Simulation summary

According to HSE06, a S–vacancy defect pair (SC–VC) in cubic diamond (carbon) (charge -1, spin 1/2, about D3d symmetry, nucleus: C with 4 C at 1.53 to 1.55 Å, 4.08 Å from the atom with the most spin, mean of 12 alike) has a ¹³C hyperfine A-tensor eigenvalue closest to zero of 3.83 MHz, an intermediate-magnitude principal value of the ¹³C hyperfine tensor of 3.91 MHz, a ¹³C hyperfine tensor eigenvalue with the largest absolute value of 5.12 MHz and a part of the ¹³C hyperfine constant a_iso due to core-electron spin polarization of -0.29 MHz.